Calculated properties

hybrid DFT (HSE06) run on Ba12Sr4Ca7Mo8O45(BO3) [P1] (remark: the magnetic order is undecided) finished: largest atomic moment = 0.46 μB, magnetisation = 0.01 T
DFT (r2SCAN) run on Co2SbTe2Se [P2_1/c] finished: shear modulus = 58 GPa, Young's modulus = 143 GPa
PBE0 run on lanthanum neodymium oxide LaNdO3 [Pna2_1] finished: volume = 16.6 Å³ per atom
hybrid DFT (HSE06) run on Be15In2Ge15N32 [P1] finished: strongest infrared line in HSE06 = 683 cm⁻¹, strength of the strongest infrared line in HSE06 = 2839 km/mol per formula unit, strength per volume of all the infrared lines in HSE06 = 104.81 km/mol per Å³, share of the strongest infrared line in the strength of all, in HSE06 = 4 %, highest vibration at Γ, without the longitudinal shift, in HSE06 = 898 cm⁻¹
r²SCAN+rVV10 run on rubidium potassium lithium oxide RbKLi2O2 [P4/nmm] finished: magnetic moment = 0.00 μB per atom
DFT (r2SCAN) run on Dy2O2S [P-3m1] finished: electronic permittivity by r2SCAN = 4.78
DFT (r2SCAN) run on ScNbRu2 intermetallic [F-43m] finished: density = 8.87 g/cm³, energy above competing phases = 564 meV/atom, cohesive energy = 5.79 eV/atom, states at Fermi level = 0.83 per eV per atom
DFT (r2SCAN) run on ThSiS4 [I-42d] finished: formation energy = -1.50 eV per atom
DFT (r2SCAN) run on CaGd3Tb4N8 [Cmmm] finished: formation energy = -1.72 eV per atom
DFT (r2SCAN) run on (011)-oriented PdIn14Ge6S28 surface [P-1] (remark: may be polar) finished: surface energy = 0.19 J/m²
hybrid DFT (HSE06) run on Ca11Si4O19 [Cm] finished: computed band gap = 4.83 eV
r²SCAN, against HSE06's band edges run on gallium aluminum oxide GaAlO3 [R-3], Si_Ga defect finished: defect's donor level, below the conduction-band bottom = 0.04 eV, defect's deepest level, from the nearer band edge = 0.04 eV
DFT (r2SCAN) run on Co6GeB2 [Immm] finished: magnetic moment = 0.81 μB per atom
hybrid DFT (HSE06) run on Ba4Sr4Y4Al3SiO17N2F [Cm] finished: computed least direct gap = 3.77 eV, computed band gap with spin-orbit coupling = 3.75 eV
HSEsol run on Na19Ag4CuGe8Se28 [P1] finished: volume = 25.1 Å³ per atom
r²SCAN+rVV10 run on (HBr)(HI) [Pmn21] finished: density = 3.48 g/cm³, energy above competing phases = 9 meV/atom, cohesive energy = 2.03 eV/atom